First-principles data

According to r2SCAN+rVV10, cubic caesium tantalate [Fd-3m, no. 227] has a G of 98 GPa and a Young's modulus of 243 GPa.

At the r2SCAN meta-GGA level, tetragonal Nb3Sb2 [I4/mmm, no. 139] shows a G of 45 GPa and a Young's modulus of 110 GPa.

At the r2SCAN meta-GGA level, monoclinic VAuO4 [C2/c, no. 15] shows a G of 45 GPa and a Young's modulus of 114 GPa.

At the r2SCAN+rVV10 level, ZnGaSbTe [Pmn21] shows a G of 29 GPa and a Young's modulus of 75 GPa.

According to r2SCAN meta-GGA, half-Heusler PtMgSb has a G of 38 GPa and a Young's modulus of 102 GPa.

According to r2SCAN meta-GGA, In7Ga5O18 [P-62m] has a G of 77 GPa and a Young's modulus of 205 GPa.

At the r2SCAN meta-GGA level, AgAl2AsS2 [Cmc21] shows a G of 25 GPa and a Young's modulus of 68 GPa.

According to r2SCAN meta-GGA, InAl3O6 [Pna21] has a G of 77 GPa and a Young's modulus of 200 GPa.

At the r2SCAN meta-GGA level, trigonal PbGe5O12 [P-31m, no. 162] shows a G of 118 GPa and a Young's modulus of 299 GPa.

At the r2SCAN+rVV10 level, monoclinic Ta49As6Se17 [Pm, no. 6] shows a G of 63 GPa and a Young's modulus of 157 GPa.

According to r2SCAN+U, orthorhombic V2SiO5 [Fddd, no. 70] has a G of 73 GPa and a Young's modulus of 195 GPa.

At the r2SCAN meta-GGA level, MnP-type cobalt monophosphide shows a G of 118 GPa and a Young's modulus of 296 GPa.

At the r2SCAN meta-GGA level, hollandite-type Ru6BaO12 shows a G of 52 GPa and a Young's modulus of 139 GPa.

According to r2SCAN+rVV10, SiTe2 [I213] has a G of 7 GPa and a Young's modulus of 17 GPa.

At the r2SCAN+rVV10 level, Hg3In2Te2O12 [Pn-3] shows a G of 59 GPa and a Young's modulus of 158 GPa.

According to r2SCAN meta-GGA, monoclinic Ag24Pd11La [Cm, no. 8] has a G of 33 GPa and a Young's modulus of 90 GPa.

At the r2SCAN meta-GGA level, CdSc2S4 [Fd-3m] shows a G of 27 GPa and a Young's modulus of 72 GPa.

At the r2SCAN+rVV10 level, rhombohedral Mg3RbCs2F9 [R-3m, no. 166] shows a G of 28 GPa and a Young's modulus of 72 GPa.

At the r2SCAN+U level, LiNbO3-type gallium ferrite [R3c, no. 161] shows a G of 95 GPa and a Young's modulus of 250 GPa.

At the r2SCAN meta-GGA level, tetragonal AuTa14S2 [I4/mmm, no. 139] shows a G of 48 GPa and a Young's modulus of 132 GPa.

According to r2SCAN meta-GGA, orthorhombic Pd3Ni3Mo2W [Pbcm, no. 57] has a G of 78 GPa and a Young's modulus of 213 GPa.

At the r2SCAN meta-GGA level, monoclinic Os3As2S4 [P21/c, no. 14] shows a G of 125 GPa and a Young's modulus of 305 GPa.

According to r2SCAN meta-GGA, tetragonal Rh3FeMn2Sb2 [P-4m2, no. 115] has a G of 73 GPa and a Young's modulus of 193 GPa.

At the r2SCAN+rVV10 level, zincblende beryllium polonide shows a G of 35 GPa and a Young's modulus of 85 GPa.

According to r2SCAN meta-GGA, tetragonal NbBiRb2O6 [P4mm, no. 99] has a G of 90 GPa and a Young's modulus of 216 GPa.

At the DFT (PBEsol) level, monoclinic Zr5Bi2O13 [P21/c, no. 14] shows a G of 63 GPa and a Young's modulus of 157 GPa.

At the r2SCAN+rVV10 level, CoAlTe [C2/m] shows a G of 21 GPa and a Young's modulus of 53 GPa.

At the r2SCAN meta-GGA level, rhombohedral TaTi2C2Sb2 [R-3m, no. 166] shows a G of 24.8 GPa and a Young's modulus of 65.1 GPa.

According to r2SCAN meta-GGA, Ti2TaO2N [Amm2] has a G of 160 GPa and a Young's modulus of 396 GPa.

At the r2SCAN+rVV10 level, trigonal SrLi2S2 [P-3m1, no. 164] shows a G of 34 GPa and a Young's modulus of 83 GPa.

At the r2SCAN meta-GGA level, tetragonal AlRuLu2 [P4/mmm, no. 123] shows a G of 54 GPa and a Young's modulus of 136 GPa.

At the r2SCAN meta-GGA level, tetragonal Al4Mn4Ge [P4/nmm, no. 129] shows a G of 80 GPa and a Young's modulus of 188 GPa.